Calculated properties

(101)-oriented alpha-cristobalite SiO2 with 4.9 Q3 Si-OH surface sites per nm², band of the symmetric C-H stretch of CH3 bonded to Si (3 modes per cell) at the reacting site before the step O-SiMe3* + Si2Cl6 → O-Si(SiCl3)Cl2* + SiMe3Cl (earlier: SiMe3(NMe2) binds at O-H and loses NMe2 as HNMe2; SiCl3 = trichlorosilyl), computational cell 1.6 nm² in area by GGA-PBEsol (remark: not checked against measurements) => integrated IR absorption intensity per cell, polarised along the surface normal 1.6 km/mol
short-circuited Rh(111)/Hf0.5Zr0.5O2(111)/Rh(111) capacitor with the film in the ferroelectric Pca2_1 phase, 6 cation planes thick, ordered alloy, fcc Rh strained to fit the film, abrupt single-domain model, polarization counted from cubic fluorite, with 1/2 O removed and 1/2 N added for each outermost cation at its top interface, polarized toward the top interface by r2SCAN+rVV10 (remark: not checked against measurements; includes any change in the interface's reconstruction) => energy change from the stoichiometric interface (relative to O2 and N2 at 0 K, uncorrected) 2.42 eV per O replaced
amorphous indium gallium zinc oxide with an atomic ratio of In:Ga:Zn = 1:4:1, O atom (bonded to 3 Ga; to 3 Ga and 1 Zn without the defect; 3.55 Å from the defect) at an O vacancy holding one H (charge +1; as H on metal; the missing O was bonded to 1 In, 1 Ga and 2 Zn; nearest metals Zn at 1.9 Å, Zn at 1.9 Å, In at 2.2 Å, Ga at 2.5 Å and Ga at 3.6 Å) by HSE06 on r2SCAN geometries (remark: such values missed their lab check; a learned potential made the glass) => oxygen-17 quadrupolar coupling C_Q 5.30 MHz
zinc-blende GaP (No. 216), oxygen–sulfur defect pair (O_P–S_P), charge +1, spin 1/2, about Cs symmetry, nucleus: P with 4 Ga at 2.36 Å, 5.98 Å from the atom with the most spin, mean of 2 alike by r2SCAN on HSE06 geometries (remark: this charge is never the stable one; the isotropic part lacks core polarization) => ³¹P Fermi contact hyperfine constant 48.2 MHz, axial hyperfine parameter b of phosphorus-31 (with A∥ = a + 2b) 5.80 MHz
non-crystalline In-Ga oxide of metal composition In:Ga = 3:1, O atom (neighbours In at 2.06 Å (which has 5 O), In at 2.14 Å (5 O), In at 2.14 Å (5 O)), quenched sample no. 8, free of defects, convolved with a 1 eV broadening function, energies calibrated on the observed peak of ZnO by r2SCAN with a full core hole (remark: such values missed their lab check; a learned potential made the glass) => location of the 5th of 5 maxima in the O K-edge absorption cross-section 546.6 eV
clean rutile TiO2(110), ordered monolayer of the sulfonic acid C18H38O3S (R-SO3H → RSO3* + H*, R = octadecyl, H* on a surface anion), 2.61 molecules/nm², 1 per cell by optB88-vdW on rev-vdW-DF2 geometries (remark: this kind of calculation missed its lab check; sensitive to the slab's thickness; such changes were mostly too negative) => vacuum level shift ΔE_vac on coating, excluding band bending -1.05 eV
reconstruction of clean monoclinic HfO2(001) in which S was then put in place of O at 8.5 per nm², recoil ejection of HfS4 from the surface, HfS4 (bridging ligands included) given a 17.59 eV kick normal to and out of the surface, 2 Hf-O and 7 S-Hf bonds to the surface, Hf lying 1.38 Å below the top atom, 1.06 nm² lateral cell, 0 K, one MD run by r2SCAN molecular dynamics => rise in potential energy 173.79 fs into the simulation 11.66 eV, rise in potential energy 194.79 fs into the simulation 13.47 eV, rise in potential energy 242.64 fs into the simulation 11.60 eV, rise in potential energy 296.81 fs into the simulation 12.11 eV
gaseous YH, name: yttrium monohydride by binary-encounter-Bethe (BEB) theory on G0W0 levels//ωB97X-D3(BJ) (remark: not checked against measurements) => σ_ion (total, electron impact, 50 eV) 7.69 Å², σ_ion (total, electron impact, 70 eV) 7.21 Å², σ_ion (total, electron impact, 100 eV) 6.40 Å², σ_ion (total, electron impact, 200 eV) 4.54 Å², σ_ion (total, electron impact, 500 eV) 2.48 Å², σ_ion (total, electron impact, 1000 eV) 1.46 Å²
Pd2Al3 (No. 164), mode I cleavage on (10-10), D513 structure, cut between atomic planes 1.22 Å apart, with Al outermost on one side and Pd and Al on the other, reconstructed in a cell of 5.16 × 8.43 Å by r2SCAN+rVV10 on r2SCAN geometries (remark: not checked against measurements) => relaxed W_sep (two-surface total, lowest-energy r2SCAN geometry found) 3.48 J/m²
the reaction CH3CH(CH3)OH* → CH3CH(CH3)O* + H* on Ru(0001) precovered with 2.9 CH2CHCH2 per nm², 1.02 nm² cell by harmonic transition-state theory on r2SCAN+rVV10//rev-vdW-DF2 (remark: the same calculation in rev-vdW-DF2 missed its lab check on clean surfaces' barriers; may be too fast, as any rise to the separated fragments isn't counted) => base-10 logarithm of the forward reaction rate constant in s⁻¹ at 200 °C 9.7, base-10 logarithm of the forward reaction rate constant in s⁻¹ at 300 °C 10.3, base-10 logarithm of the forward reaction rate constant in s⁻¹ at 400 °C 10.6
aqueous reaction H2O2 + Si(OH)3(Si(OH)3) → H2O + Si(OH)3(OSi(OH)3), in pure water, 1 M undissociated molecules, continuum solvation only by r2SCAN-D4/SMD//B3LYP-D4 (remark: checked against only a few measurements) => Gibbs free energy of reaction at 25 °C -581.9 kJ/mol
amorphous indium gallium zinc oxide with an atomic ratio of In:Ga:Zn = 1:3:2, O atom (bonded to 2 Ga and 1 Zn; 3.43 Å from the defect) at an O vacancy holding one H (charge -1; as H on metal; the missing O was bonded to 2 In, 1 Ga and 1 Zn; nearest metals Ga at 2.1 Å, In at 2.2 Å, Zn at 2.2 Å, In at 2.4 Å and Zn at 3.2 Å) by LAK on r2SCAN geometries (remark: such values missed their lab check; a learned potential made the glass; it may ionize in a larger cell; metals trap two of the electrons, and in HSE06 such forms are almost never as stable as charge +1; the sign means little, as η is near 1) => oxygen-17 quadrupolar coupling C_Q -2.78 MHz
anatase TiO2 with 1 Ga for Ti and 1 V for Ti in 16 formula units, lowest arrangement found, stress-free, space group P1, the ideal anatase cell's axes a ≤ b by LDA (remark: the same calculation in r2SCAN+rVV10 missed its lab check; the cell is polar, so this may be a frozen ferroelectric's response) => frequency of the a-polarised soft phonon 252 1/cm, frequency of the b-polarised soft phonon 256 1/cm, frequency of the c-polarised soft phonon 344 1/cm, fractional soft-mode contribution to ε_ion along a 0.43, fraction of the b-axis ionic permittivity due to the soft mode 0.17, soft-mode dielectric strength normalised to the sum over all polar phonons (E ∥ c) 0.30
Mo (Im-3m), randomly placed Cl atoms on Mo sites, 6.0 per 100 lattice sites by GGA-PBEsol => RMS atomic displacement from lattice sites 0.14 Å, greatest principal strain in any simulation cell with respect to the perfect crystal of equal volume, uncertain by ≤2 points 0.2 %
Co-segregated Mo(110)/3C-SiC(111) coincidence interface, Si-terminated, 1 solute per 0.84 nm², 6:5 surface unit cell match, twist angle 19.5°, SiC strain 2.3% and 0.2% by GGA-PBEsol (remark: not checked against measurements; an idealized interface, with no sites tried inside the SiC) => segregation energy at the most stable site, relative to a substitutional site in bulk Mo (negative = favorable segregation) -0.72 eV
gaseous SnMe3(OSiH3), name: trimethyl(siloxo)tin by CCSD(T)//ωB97X-D3(BJ) (remark: not checked against measurements; the ion is at best metastable; a dipole-bound anion wouldn't show in this basis) => EA (adiabatic) -0.08 eV
bare (111)-oriented platinum surface, O atom (in C5MoO5; bonded to C and Mo) of reacted Mo(CO)6 (split into C5MoO5 (on Pt) and CO (on Pt)), coverage = 0.94/nm2 by RPBE ΔSCF on r2SCAN+rVV10 geometries (remark: not checked against measurements; other products may be lower) => O 1s XPS chemical shift (work function of the adsorbate-free surface added) from O bound to C in gas-phase molybdenum hexacarbonyl -3.21 eV
non-crystalline In-Ga oxide of metal composition In:Ga = 2:1, In atom (bonded to 5 O at 2.07 to 2.25 Å), defect-free, melt-quenched sample 4 by r²SCAN (remark: such values missed their lab check, which had only other elements; a learned potential made the glass) => ¹¹⁵In C_Q -268 MHz, electric-field-gradient (EFG) asymmetry η 0.59
clean monoclinic WO3(001), ordered monolayer of the carboxylic acid C8H8O2 (R-COOH → RCOO* + H*, R = benzyl, H* on a surface anion), 3.69 molecules/nm², 2 per cell by optB88-vdW on rev-vdW-DF2 geometries (remark: not checked against measurements; protons moved, so the layer isn't quite the equation's product) => grafting energy per molecule from the vapour onto the ungrafted surface (favourable when negative) -1.90 eV
non-crystalline Ga-Zn oxide of metal composition Ga:Zn = 1:2, O atom (bonded to 1 Ga and 2 Zn; to 1 Ga and 3 Zn without the defect; 2.89 Å from the defect) at interstitial H (charge +1; as a hydroxyl; nearest metals Zn at 2.4 Å, Zn at 2.5 Å, Zn at 2.6 Å, Zn at 3.2 Å and Zn at 3.2 Å) by r²SCAN (remark: not checked against measurements; a learned potential made the glass; without the cell's charged background, about 0.2 eV higher per unit of positive charge; with the core hole its sign may differ) => initial-state O 1s core-level shift (CLS) from the mean O binding energy in the defect-free film -0.29 eV, initial-state oxygen 1s core-electron binding energy minus that of the same atom without the defect -0.11 eV
adsorbed Co_3 cluster on clean Si0.5Ge0.5(100) with buckled p(2×2) dimer rows, putative global minimum, including any reaction with the surface by r2SCAN+rVV10 (remark: this method missed its lab check; an atom lies within the surface; it reacts with the surface, and a lower structure may well be missing) => binding energy per atom relative to isolated adatoms (positive = bound) 0.15 eV, per-atom atomization energy of the supported cluster, to free atoms and the bare surface 4.16 eV
BeTe (No. 216) by r²SCAN => Bader charge of Te on the site beside 4 Be -1.53 e, Bader charge of Be on the site beside 4 Te 1.53 e
reaction cyclo[CCCCHCH]* → CCHCHCC* on Al-terminated D023-ZrAl3(110) by optB88-vdW//rev-vdW-DF2 (remark: not checked against measurements) => reaction energy for separately adsorbed reactants and products 0.21 eV
surface CH3C(C)NCCHN splitting into CH3C(C)NC and HCN, all adsorbed, on Al/Co-terminated CoAl(110) precovered with 3.3 AlCl per nm², slab area 0.91 × 10⁻¹⁴ cm² per cell by RPBE//rev-vdW-DF2 (remark: the barrier may be too high, as the path starts above the reactants' lowest state) => reaction barrier measured from the adsorbed reactant 1.21 eV, activation energy of the reverse reaction from the separately adsorbed products 2.06 eV, change in apparent activation energy relative to the clean surface, both measured from the gas phase 0.26 eV
gaseous Y(iPr)Cl2⁻, doublet, anion of: dichloro(isopropyl)yttrium by ωB97X-D3(BJ) => Y–C distance (center to ligand) 2.325 Å, Y–Cl distance (center to ligand) 2.521 Å, C–Y–Cl valence angle 107 °, Cl–Y–Cl angle 116 °
amorphous indium gallium zinc oxide with an atomic ratio of In:Ga:Zn = 1:2:1, Zn atom (bonded to 4 O; 2.57 Å from the defect) at an O vacancy holding two H (charge +2; as one H on metal and a hydroxyl; the missing O was bonded to 2 Ga and 1 Zn; nearest metals Ga at 1.6 Å, Zn at 2.7 Å, Ga at 2.8 Å, Ga at 2.8 Å and Ga at 3.1 Å) by r²SCAN (remark: not checked against measurements; a learned potential made the glass; without the cell's charged background, about 0.2 eV higher per unit of positive charge; with the core hole its sign may differ) => initial-state Zn 1s core-level shift (CLS) from the mean Zn binding energy in the defect-free film 0.15 eV, initial-state zinc 1s core-electron binding energy minus that of the same atom without the defect 0.06 eV
ZrN (Fm-3m), La migration by the vacancy mechanism, on Zr's site, paired with a vacancy of Zr by r²SCAN => Bader charge on La in the most stable configuration 1.45 e, m_La, lowest-energy state 0 μB, ground-state relaxation volume 7.5 Å3, shortest La-N distance in the lowest-energy state 2.44 Å
AlH(CH3)2(ads) → AlH(CH3)(ads) + CH3(ads) on IrAl(110) (Al/Ir termination, Al precoverage 3.9 nm⁻²), slab area 1.02 × 10⁻¹⁴ cm² per cell by RPBE//rev-vdW-DF2 (remark: the saddle is mainly another motion than the bond's breaking) => E_TS relative to the gas-phase reactant -0.67 eV
Si3H8* → SiH3SiHSiH3* + H* on NiSi2(111), Si-terminated, 1.7 PF3 nm⁻² precoverage, slab area 1.15 × 10⁻¹⁴ cm² per cell by harmonic transition-state theory on rev-vdW-DF2 (remark: this method missed its lab check on clean surfaces' barriers) => base-10 logarithm of the forward reaction rate constant in s⁻¹ at 200 °C 6.5, base-10 logarithm of the forward reaction rate constant in s⁻¹ at 300 °C 7.5, base-10 logarithm of the forward reaction rate constant in s⁻¹ at 400 °C 8.2, log10 of the reactive sticking coefficient at 300 °C, neglecting site blocking by the layer -3.9
reaction SiH3N(CH3)2* → N(CH3)2* + SiH3* on Si-terminated MnP-type RhSi(011) (axes b < a < c) precovered with 3.8 PF3 per nm², slab area 1.58 × 10⁻¹⁴ cm² per cell by harmonic transition-state theory on RPBE//rev-vdW-DF2 (remark: the barrier may be far too high, as the path may not begin at the reactant's lowest pose; only an estimate, as no saddle converged; may be too fast, as any rise to the separated fragments isn't counted) => log10 of the reactive sticking coefficient at 300 °C, neglecting site blocking by the layer -18.7
cubic Y2O3 (Ia-3), Ca on Y's site next to Zr on Y's site, charge +1, spin 1/2, on the Y site with 6 O at a mean 2.28 Å and the Y site with 6 O at a mean 2.28 Å, about C1 symmetry by DD-PBE0 on HSE06 geometries => total calcium spin population 0.00 electrons, total oxygen spin population 1.02 electrons, total yttrium spin population -0.02 electrons, total zirconium spin population 0.00 electrons
H_ad–Cr_Mo complex, free-standing 2H-phase MoTe2 single layer by r2SCAN+rVV10 (remark: the same atoms are lower as another defect; a lower bound, as the guest's own compounds aren't counted; not checked against measurements) => formation energy in the neutral charge state (Mo-rich, bcc Cr and H2 gas as the Cr and H reservoirs) 1.63 eV, formation energy in the neutral charge state (Te-rich, bcc Cr and H2 gas as the Cr and H reservoirs) 0.97 eV